Calculated properties

orthorhombic lanthanum yttrium oxide (space group Ibca), oxygen vacancy migration, ion charge: -2, path: the easiest | HSE06 on a learned potential's paths | activation energy for migration: 0.75 eV
TiB (space group Pnma), dilute Al solute | r2SCAN (remark: it replaces B) | dissolution enthalpy under solute-saturated conditions: 2.01 eV | change in volume on solute incorporation: 11.2 Å³ per solute atom
orthorhombic In1 Sc1 Te3 (space group Cmc2₁), magnesium at the scandium position (Mg_Sc) | DD-RSH-CAM | acceptor ionization energy (0/−1): 0.03 eV | (0/−1) acceptor level below the conduction band: 1.30 eV
tetragonal Ba1 Cu2 O2(100) surface (space group I4₁/amd), outermost layer a half layer of Cu, subsurface BaCuO₂, from the bulk band edges | r2SCAN | ionization energy: 3.45 eV
wurtzite gallium nitride (space group P6₃mc), complex formed by beryllium at the gallium position and a vacant gallium site (Be_Ga–Va_Ga) | r2SCAN (remark: Be_Ga–v_Ga can rearrange into a lower defect) | (−1/−2) double acceptor level above the valence band: 1.26 eV | (−2/−3) triple acceptor level above the valence band: 1.67 eV
open-framework silicon (Si24), gallium on a lattice site (Ga_Si), Wyckoff site 8f, x = 0, y = 0.43, z = 0.16 | HSE06 | acceptor ionization energy (0/−1): 0.03 eV | (0/−1) acceptor level below the conduction band: 1.00 eV [observed: Si (Fd-3m): defect level above the valence band 0.067 eV (for Ga, acceptor), defect level above the valence band 0.07 eV (for Ga, 298 K, acceptor)]
orthorhombic Ca1 O2 Zn1(100) surface (space group Pna2₁), outermost layer CaO, subsurface Zn | r2SCAN | O surface-atom displacement along the outward normal, referenced to the slab center: -0.07 Å | Ca surface-atom displacement along the outward normal, referenced to the slab center: 0.07 Å
orthorhombic dicalcium germanide, boron at the germanium position (B_Ge), at the chemical potential limit most favorable to the defect | r2SCAN with HSE06 band edges | defect formation energy of the 0 charge state for E_F at the valence band edge: 1.77 eV | defect formation energy of the -1 charge state for E_F at the valence band edge: 2.11 eV